Calculated properties

pseudomorphic Pd on bare c-TaN(100) by rev-vdW-DF2 (remark: the same calculation in r2SCAN+rVV10 missed its lab check on wetting; includes a change of the substrate itself; a soft, vacancy-free slab, unlike the real crystal) -> energy per atom to add monolayer 3 from the unstrained bulk metal 0.15 eV